crystal; space group; system; theory; remark; result
Co2Pd2Ni3(100) surface; No. 44; 5.1 Å thick; r2SCAN meta-GGA; -; "DOS within ~0.2 eV of EF 0.905 states/eV per atom; electron spin polarization in an energy window around EF -64.97 %; largest local magnetic moment (spin contribution) 2.272 Bohr magnetons"
Au8Ga3Sn2(100) surface; No. 12; 6.7 Å thick; BEEF-vdW; doubtful; DOS within ~0.2 eV of EF 0.379 states/eV per atom